Computed values

DFT-PBE predicts that WMo3N4 (P3m1) (P3m1 order with 6% unlike pairs) (remark: doubtful: it includes the strain energy of another functional's geometry) has an energy of formation of -0.4 eV/atom.
DFT (r2SCAN) predicts that SnCuO2 (P4mm) (remark: doubtful: it includes the strain energy of another functional's geometry) has an energy of formation of -0.9 eV/atom.
DFT-PBE predicts that CoCu (R-3m) (remark: doubtful: it includes the strain energy of another functional's geometry) has an energy of formation of 0.2 eV/atom.
MACE-MPA-0 (machine-learned potential) gives HfTaN (Pm) (Pm order with 42% unlike pairs) an energy of formation of -1.1 eV/atom.
DFT-PBEsol gives ordered Ta0.375Nb0.625P (P3m1) an energy of formation of -1.1 eV/atom.
DFT (LDA) predicts that NbWSe2Te2 (P-6m2) (remark: doubtful: it includes the strain energy of another functional's geometry) has an energy of formation of -0.5 eV/atom.
PET-OMat-S (machine-learned potential) predicts that Ta5TiC3N3 (Imm2) has an energy of formation of -0.8 eV/atom.
DFT-PBEsol gives NbWCo6 (P-6m2) (remark: doubtful) an energy of formation of -0.2 eV/atom.
LAK gives Ba2BiIrO6 (Fm-3m) (remark: doubtful: it includes the strain energy of another functional's geometry) an energy of formation of -2.0 eV/atom.
WC predicts that ordered InAs0.25Sb0.75 (P-4m2) has an energy of formation of -0.1 eV/atom.
DFT (r2SCAN) predicts that Mo2SSe3 (P3m1) (remark: doubtful: it includes the strain energy of another functional's geometry) has an energy of formation of -0.8 eV/atom.
PW91 predicts that In2AlP2Sb (I-4m2) has an energy of formation of -0.3 eV/atom.